First-principles data

Calculations on Ta4InGeC2 (P-6m2) with r²SCAN yield a plasma energy of 4.22 eV, a Fermi velocity vF (rms) of 5.40 ×10⁵ m/s, an interconnect figure of merit ρλ of 16.0 ×10⁻¹⁶ Ω m², a lowest Drude plasma frequency of 2.60 eV, an ωp,max of 4.83 eV and a resistivity scaling figure of merit ρλ for the best axis of 12.3 ×10⁻¹⁶ Ω m².